## MnP2O7 in P21/c
r²SCAN+U results
separation of the two highest valence bands in the VBM spin channel: 0.00 eV

## RbKRhCl$_6$ in P312
r²SCAN+rVV10 results
separation of the two highest valence bands in the VBM spin channel: 0.01 eV

## MgMnTe$_4$ in P2$_1$/c
r²SCAN+rVV10 results
separation of the two highest valence bands in the VBM spin channel: 0.65 eV

## CuCr$_2$PaO$_8$ in I-4m2
r²SCAN+U results
separation of the two highest valence bands in the VBM spin channel: 0.03 eV

## CuU$_2$Si$_2$O$_{10}$(OH)$_2$·6H$_2$O in P-1
r2SCAN results
separation of the two highest valence bands in the VBM spin channel: 0.36 eV
ΔE to VB top of opposite spin: 0.39 eV

## Cs$_2$CeNp$_3$O$_{12}$ in R-3m
r2SCAN results
separation of the two highest valence bands in the VBM spin channel: 0.00 eV
ΔE to VB top of opposite spin: 0.04 eV

## ReBrCl$_3$ in C2/m
r²SCAN+rVV10 results
separation of the two highest valence bands in the VBM spin channel: 0.00 eV

## KRuO$_3$ in R-3
r2SCAN results
separation of the two highest valence bands in the VBM spin channel: 0.66 eV

## Cm(OH)$_2$Br in P2$_1$/m
r2SCAN results
separation of the two highest valence bands in the VBM spin channel: 0.04 eV

## Li$_3$CoMnO$_5$ in C2/m
r²SCAN+U results
separation of the two highest valence bands in the VBM spin channel: 0.04 eV

## CaNF in C2/m
r2SCAN results
separation of the two highest valence bands in the VBM spin channel: 0.18 eV

## NaPbIn$_2$Br$_6$ in R3
r²SCAN+rVV10 results
separation of the two highest valence bands in the VBM spin channel: 1.04 eV

## CrNb2O6 in C2/c
r²SCAN+U results
separation of the two highest valence bands in the VBM spin channel: 0.00 eV

## Cs$_2$CuPdO$_4$ in Amm2
r2SCAN results
separation of the two highest valence bands in the VBM spin channel: 0.00 eV

## Li$_2$CoF$_4$ in C2/m
r²SCAN+U results
separation of the two highest valence bands in the VBM spin channel: 0.06 eV

## Fe$_{11}$Ti$_5$O$_{24}$ in P1
r²SCAN+U results
separation of the two highest valence bands in the VBM spin channel: 0.06 eV
ΔE to VB top of opposite spin: 1.10 eV

## Fe2CrO5 in Cmcm
r²SCAN+U results
separation of the two highest valence bands in the VBM spin channel: 0.00 eV

## ZnNiO$_2$ in R-3m
r²SCAN+U results
separation of the two highest valence bands in the VBM spin channel: 0.00 eV

## AuNpCl6 in P-1
r²SCAN+rVV10 results
separation of the two highest valence bands in the VBM spin channel: 0.01 eV

## LiGaV4O8 in I-4
r²SCAN+U results
separation of the two highest valence bands in the VBM spin channel: 0.00 eV

## EuBi2O4Br in P4/mmm
r2SCAN results
separation of the two highest valence bands in the VBM spin channel: 0.00 eV

## holmium orthoferrite (HoFeO$_3$) in Pnma
r²SCAN+U results
separation of the two highest valence bands in the VBM spin channel: 0.00 eV

## BaCuFeCmO$_5$ in P4mm
r²SCAN+U results
separation of the two highest valence bands in the VBM spin channel: 0.46 eV

## Rb$_2$TlMn$_2$F$_7$ in I4/mmm
r²SCAN+U results
separation of the two highest valence bands in the VBM spin channel: 0.00 eV

## Cs$_2$NpO$_4$(O$_2$) in Immm
r2SCAN results
separation of the two highest valence bands in the VBM spin channel: 0.23 eV

## SrLaCuSbO$_6$ in Pc
r2SCAN results
separation of the two highest valence bands in the VBM spin channel: 0.03 eV

## Sr$_2$GdRuO$_6$ in C2/m
r2SCAN results
separation of the two highest valence bands in the VBM spin channel: 0.09 eV

## Ba$_2$Cu$_2$NpSe$_5$ in C2/m
r²SCAN+rVV10 results
separation of the two highest valence bands in the VBM spin channel: 0.01 eV

## Cs$_2$GdTmS$_4$ in P-3m1
r²SCAN+rVV10 results
separation of the two highest valence bands in the VBM spin channel: 0.00 eV

## Na2Cu2TeO6 in C2/m
r2SCAN results
separation of the two highest valence bands in the VBM spin channel: 0.00 eV

## TiSn$_2$V$_3$(PO$_4$)$_6$ in P1
r²SCAN+U results
separation of the two highest valence bands in the VBM spin channel: 0.01 eV
ΔE to VB top of opposite spin: 1.39 eV

## Sr$_2$NiRhO$_6$ in Fm-3m
r²SCAN+U results
separation of the two highest valence bands in the VBM spin channel: 0.00 eV